Calculated properties

Compound; Space group; Functional; Lattice constant a [Å]; Lattice constant c [Å]
Hf2TiSSe5; P3m1; r2SCAN+D3(BJ); 3.668; 18.28